{"compound": "V2AlC MAX phase", "space_group": "P63/mmc", "method": "DFT-PBEsol", "density of states within about 0.4 eV of the Fermi level [states/eV per atom]": 0.540}